r2SCAN+rVV10 gives Ti2PTe2 (#166) a net spin moment of 0.0 μB/atom. DFT-r2SCAN predicts that Zn5O4F2 (#38) has a net spin moment of 0.0 μB/atom.